Simulation summary

Ca4MgS5 in Immm, electrons as charge carriers / r²SCAN with spin–orbit coupling / Seebeck coefficient at 300 K (doping 1e+18 per cm³): -507 μV/K / Seebeck coefficient at 300 K (doping 1e+19 per cm³): -311 μV/K / Seebeck coefficient at 300 K (doping 1e+20 per cm³): -133 μV/K / Seebeck coefficient at 300 K (doping 1e+21 per cm³): -35 μV/K
Nb3Si2 in P4/mbm / r²SCAN / mean on site force constant (Nb): 201 N/m / mean on site force constant (Si): 215 N/m
Lu4Hf3O12 in P-1 / r²SCAN / Frohlich mass (hole): 5.3 m_e / Frohlich mass (electron): 1.4 m_e
Ag2Cu2TiS4 in I-42m, valence-band holes / r²SCAN with spin–orbit coupling / Seebeck coefficient at 300 K (doping 1e+18 per cm³): 608 μV/K / Seebeck coefficient at 300 K (doping 1e+19 per cm³): 410 μV/K / Seebeck coefficient at 300 K (doping 1e+20 per cm³): 220 μV/K / Seebeck coefficient at 300 K (doping 1e+21 per cm³): 82 μV/K
SrAl4O7 (strontium dialuminate) in Pmn2_1 / r²SCAN / rms displacement along one axis at 0 K (Sr): 0.051 Å / rms displacement along one axis at 0 K (Al): 0.045 Å / rms displacement along one axis at 0 K (O): 0.059 Å
Sr2SiS4 in P21/m / r²SCAN (remark: has imaginary modes) / electronic permittivity: 4.37 / refractive index: 2.09 / birefringence: 0.013 / reflectance below the gap: 0.125 / electronic polarisability: 21.8 Å³ per formula unit / highest polar longitudinal frequency: 573 cm-1
Mg2MnHfO6 in R3 / r²SCAN+U / rms displacement along one axis at 0 K (Mg): 0.049 Å / rms displacement along one axis at 0 K (Mn): 0.033 Å / rms displacement along one axis at 0 K (Hf): 0.027 Å / rms displacement along one axis at 0 K (O): 0.052 Å
Li2SnSe3 in Cc / r²SCAN+rVV10 and r²SCAN / largest longitudinal e: 0.20 C/m² / largest longitudinal d: 6.1 pC/N / largest shear d: 11.0 pC/N / size of hydrostatic d: 0.8 pC/N / largest longitudinal g: 94.9 mV m/N / largest thickness coupling k2: 0.8 %